Compound, System, Theory, Remark, Result
a free-standing (211) film of 4 cation layers cut from antipolar orthorhombic (Pbca) HfO2, "indexed on a 10.0 × 5.2 × 5.0 Å cell, bare", r2SCAN+rVV10, not checked against measurements, "interlayer spacing between cation layers 1 and 2 (numbered from the surface, averaged over both faces) 2.942 Å; interlayer spacing between cation layers 2 and 3 (numbered from the surface, averaged over both faces) 2.940 Å"
"freestanding (001)-oriented Hf0.5Zr0.5O2 thin film 6 cation layers thick, cut from the ferroelectric orthorhombic Pca2_1 phase", "polar c axis, alternating Hf/Zr planes, (1×2) surface cell, 1 O²⁻ added to the positive face and as many removed from the negative face per 53 Å²", r2SCAN+rVV10, not checked against measurements; it may have no barrier to the lower form; only metastable, "d_1,2 (cation layers numbered from the P+ surface) 2.562 Å; d_2,3 (cation layers numbered from the P+ surface) 2.497 Å; d_3,4 (cation layers numbered from the P+ surface) 2.504 Å; d_4,5 (cation layers numbered from the P+ surface) 2.542 Å; d_5,6 (cation layers numbered from the P+ surface) 2.710 Å"
a free-standing (111) film of 5 cation layers cut from polar orthorhombic (Pca21) ZrO2, "polar axis c, at -1.5% biaxial strain, bare", r2SCAN+rVV10, not checked against measurements, "d_1,2 (cation layers numbered from the P+ surface) 3.019 Å; d_2,3 (cation layers numbered from the P+ surface) 3.030 Å; d_3,4 (cation layers numbered from the P+ surface) 3.032 Å; d_4,5 (cation layers numbered from the P+ surface) 3.017 Å"